Simulation summary

Calculations on the gas-phase dissociative electron attachment e⁻ + InMe2(iPr) → InMe(iPr) + CH3⁻ with ωB97M-V//ωB97X-D3(BJ) (remark: not checked against measurements) yield a minimum energy thermochemically required for the reaction at 0 K of 2.65 eV.